{"formula": "BaSr4Ca", "sg": "#38", "xc": "HSE06", "computed band gap [eV]": 0.00}
{"formula": "ordered ZnS0.25Te0.75", "sg": "#160", "xc": "LDA", "computed band gap [eV]": 0.47}
{"formula": "In2ZrI6", "sg": "#148", "xc": "HSE06", "computed band gap [eV]": 1.97}
{"formula": "CHN5Te3", "sg": "#9", "xc": "HISS+SOC", "computed band gap [eV]": 0.00}
{"formula": "ZrTi2Pt3Si3", "sg": "#156", "xc": "GLLB-SC", "computed band gap [eV]": 1.67}
{"formula": "C5H9NO3S", "sg": "#1", "case": "at a pressure of 4.5 GPa", "xc": "HSE06+D3(BJ)", "computed band gap [eV]": 5.40}
{"formula": "Sc4CoNi3Ga8", "sg": "Cm", "xc": "r²SCAN", "computed band gap [eV]": 0.00}
{"formula": "NpRu2Ge2", "sg": "I4/mmm", "xc": "PBEsol", "computed band gap [eV]": 0.00}